| Formula | System | Theory | Remark | Shortest bond length between an Si atom of the adsorbate and an W atom of the surface [angstrom] |
|---|---|---|---|---|
| SiH3Cl on an otherwise clean W(110) surface | molecular adsorption, coverage 0.88 nm⁻² | rev-vdW-DF2 | at best metastable, as a reacted form is lower in r2SCAN+rVV10 | 2.51 |